Computed values

* Cs2GeClBr3 (Immm, No. 71), -3% (001) biaxial strain, out-of-plane dimension fixed: r2SCAN meta-GGA CBM effective mass 0.15 m_e
* YVS4 (I41/a): revTPSS CBM effective mass 1.36 m_e
* HfTa2WO10 (P4, No. 75), at 10 GPa: MS-PBEl CBM effective mass 1.99 m_e
* Si3CS8 (C2, No. 5): r2SCAN meta-GGA CBM effective mass 1.02 m_e